Formula & Space group & Case & Functional & Remark & Axial ¹⁸¹Ta hyperfine coupling b (A∥ = a + 2b) [MHz] \\
\hline
ordered Hf$_{0.5}$Zr$_{0.5}$O$_2$ & #7 & Va$_{O}$–Ta$_{Hf}$ complex, polar orthorhombic phase, Hf and Zr in alternate (001) planes, charge -2, spin 1/2, on the O site with 1 Hf and 2 Zr at a mean 2.11 Å, about C1 symmetry, nucleus: Ta with 5 O at 2.04 to 2.38 Å and 1 Zr at 2.83 Å, part of the defect and with the most spin & HSE & transition-metal guests' couplings missed their lab check; the orbital term is left out, and may be large; the isotropic part lacks core polarization; in a test radical the isotropic part was over 25% off the all-electron value & 43.3 \\
polar orthorhombic hafnium(IV) oxide & #29 & Ta$_{Hf}$, charge -1, spin 1, about C1 symmetry, nucleus: Ta with 7 O at 2.12 to 2.31 Å, part of the defect and with the most spin & DD-PBE0 on HSE06 geometries & transition-metal guests' couplings missed their lab check; the electron may be partly the host's own; the orbital term is left out, and may be large; the isotropic part lacks core polarization & 16.1 \\